First-principles data

According to PBE, a neutral lattice vacancy (VBi) in rhombohedral Bi in R-3m, #166 (32-atom supercell, referenced to the pure elements) has a formation energy of 1.36 eV. When Bi (rhombohedral, R-3m) is measured, the vacancy formation energy is 0.35 eV.
According to PBEsol, an Ag-for-Mn substitution (AgMn) in MnS in R-3m, #166 (1 in every 14 substituted) has a computed widest gap near the Fermi level of 0.294 eV and a computed gap between filled and empty levels of 0.000 eV.
At the vdW-DF level, the (110) face of rock salt TiC (6.1 Å thick) shows a density of states within about 0.2 eV of the Fermi level of 0.209 states/eV per atom.
At the PBE level, the (110) face of IrRhZnGe in F-43m, #216 (8.6 Å thick) shows a work function of 4.95 eV.
According to PBEsol, a Pb-for-In substitution (PbIn) in InF3 in R-3c, #167 (1 in every 8 substituted) has a substitution energy of 2.48 eV.
According to r²SCAN, a neutral Zr-on-Ti antisite (site 2 of 3) in ZrTi3Si4 in Pm (32-atom cell, from the pure elements) (remark: doubtful: it includes the strain energy of another functional's geometry) has a formation energy of -0.15 eV.
According to PBE, the (010) surface of TiIrO4 in Cmmm (9.7 Å film) has a work function of 5.81 eV.
At the LDA level, the (010) face of Si2P2O in Cmc21, #36 (9.5 Å thick) shows an electron affinity of 4.19 eV.
At the PBEsol level, KH2OBrCl2 in Pc shows a mean distance from Br to its 2 nearest neighbours of 2.399 Å and a mean distance from Cl to its 2 nearest neighbours of 2.269 Å.
According to SevenNet-l3i5 (machine-learned potential), Ba3Sr3GaBiO2 in P-4m2, #115 has a volume of 31.4 Å³/atom.
At the MACE-MPA-0 (machine-learned potential) level, a neutral In-on-Al antisite (InAl) (site 2 of 3) in ordered In0.5Al1.5O3 in Cm, #8 (30-atom supercell, referenced to the pure elements) shows a formation energy of 3.67 eV.
At the rev-vdW-DF2 level, a 2D form of BN in Fmm2, #42 (N = 2 layers) shows a cleavage energy of 0.36 J/m2.
At the PBE level, the (11-20) face of In2AlAsSb2 in P3m1, #156 (4.5 Å thick) shows an electron affinity of 3.70 eV.
At the PBE+D3(BJ) level, the (100) face of orthorhombic Bi2Se3 in Pnma, #62 (11.7 Å thick) (remark: doubtful: it includes the strain energy of another functional's geometry) shows a surface energy of 0.29 J/m2.
At the PET-OMAD-S (machine-learned potential) level, the (100) face of ordered W0.6Mo0.4 in C2/m, #12 (3.5 Å thick) shows a surface energy of 3.49 J/m2.
At the PBE level, Mg3H2Cl4 in I4/mmm, #139 shows a hole mass (harmonic mean over directions) of 0.916 m_e.
According to SevenNet-l3i5 (machine-learned potential), MgCdZn4O6 in P3m1 has a bulk modulus of 120 GPa.
According to LDA, In2Ga2P2SbAs in Pm, #6 has a formation energy of -0.21 eV/atom.
According to PBEsol, a Pb-for-Sn substitution (PbSn) in Fe3Sn in P63/mmc, #194 (25% Pb doping) has a density of states within about 0.4 eV of the Fermi level of 0.735 states/eV per atom, a spin polarisation near the Fermi level of -17.38 %, a net spin moment of the cell of 26.76 μB and a largest spin moment on one atom of 2.250 μB.
According to PBEsol, the (010) face of CrF2 in P21/c, #14 (11.6 Å thick) has a work function of 4.29 eV.
At the AM05 level, Hf4Zr2TiIrSi8 in Pm, #6 (remark: doubtful: it includes the strain energy of another functional's geometry) shows a formation energy of -0.82 eV/atom.
At the PBEsol level, the (11-20) face of ReRu in R-3m, #166 (9.5 Å thick) shows a work function of 4.45 eV.
According to PBEsol, the (11-20) face of HfNbCN in P-6m2, #187 (5.6 Å thick) has a work function of 2.96 eV.
According to MACE-MPA-0 (machine-learned potential), the (10-10) face of HfTa2C3 in P-3m1, #164 (11.1 Å thick) has a surface energy of 3.39 J/m2.
According to PBE, the (11-20) face of ordered Sn0.5Ge0.25Si0.25 in R3m, #160 (hydrogen-terminated film, 6.5 Å thick) has a surface energy relative to the bulk and H2 molecules of 0.338 J/m².
At the GW (G0W0 from PBE) level, Li7Au2N3 in R-3m, #166 shows a computed band gap of 0.47 eV.
According to PBE, the (11-20) face of RuIr in P-6m2, #187 (8.1 Å thick) has a density of states within about 0.2 eV of the Fermi level of 1.526 states/eV per atom.
At the HSE06@PBE level, K3P in P63/mmc shows a computed smallest direct gap of 0.876 eV.
According to r2SCAN+D4+SOC, Ba2SrSi6 in C2/m has a density of states within about 0.2 eV of the Fermi level of 0.243 states/eV per atom.
At the PBEsol level, InP shows a lattice constant a of 5.870 Å. Measurements on it find a = 5.87 Å (cubic, single crystal).
At the PBEsol level, the (001) face of Ga2Al2GeO8 in C2/m, #12 (22.9 Å thick) shows a computed smallest direct gap of 1.487 eV.
According to PBE, CdSiO3 in C2/m, #12 has a shortest distance between two atoms of 1.606 Å.